DFT results

elemental ruthenium (#194), atomic nitrogen adsorbed on the (0001) surface, N adsorbed in an hcp hollow at the A-type step (close-packed, square microfacet), coordinated to 2 edge Ru and 1 terrace Ru, 1 N per 8.1 Å of step length, unreconstructed stepped (01-19) surface, terraces averaging 10.5 Å in width between alternating A- and B-type steps by PBEsol (remark: converged only to about 0.04 eV) -> work function change relative to the clean surface 0.09 eV
copper (#225), silicon as a solute on the (100) face, unreconstructed vicinal (9 -1 1) surface, steps along [011], terrace width 11.4 Å, one Si per 7.6 Å of step length, Si adatom attached to the step by PBEsol (remark: converged only to about 0.04 eV) -> work function change relative to the clean surface 0.06 eV
molybdenum (#229), copper as a solute on the (110) face, Cu embedded in the topmost layer at the base of the step, replacing one Mo, Cu–Cu spacing 8.1 Å along the step, steps running along [1-11] between 11.5 Å terraces on non-reconstructed vicinal (5 4 -1) by PBEsol (remark: converged only to about 0.04 eV) -> work function change relative to the clean surface 0.00 eV